Calculated properties

- otherwise hydrogen-covered silicon (110) face, band of the rock of GeH3 bonded to Ge (2 modes per cell) at the reacting site before the step GeH3* → GeH* + H2(g) (at two bonded surface atoms (Ge-GeH3 and Ge-H)), 1.3 nm² cell: DFT (PBEsol) harmonic wavenumber (intensity-weighted mean) 441 cm-1
- otherwise H-covered Ge(110), band of the bend of GeH bonded to three Ge (2 modes per cell) at the reacting site before the step SiH4(g) → SiH3* + H* (at two bonded surface atoms (bare Ge and bare Ge)), 1.4 nm² cell: r²SCAN+rVV10 harmonic wavenumber (intensity-weighted mean) 578 cm-1, harmonic wavenumber with D in place of H 412 cm-1
- hydroxylated monoclinic HfO2(-111), with 2.3 terminal OH and 2.3 bridging OH per nm², band of the skeletal bend at Hf bonded to seven O (mixed with the Mo-C stretch of C bonded to Mo and O; one mode per cell) at the reacting site after the step Mo(CO)6 → Mo(CO)5* + CO, 1.3 nm² cell: rev-vdW-DF2 (remark: such values missed their lab check in r2SCAN+rVV10; the product may have lower forms) harmonic wavenumber 452 cm-1
- wurtzite GaN (space group P63mc, hexagonal), H–P complex (H_{i}–P_{N}), charge +1, Cs symmetry, local vibrational mode: the highest of 6 found about its light atoms, mainly a stretch of N-H: HSE06 at r²SCAN's lattice (remark: the structure may be metastable in r2SCAN) harmonic wavenumber 3390 cm-1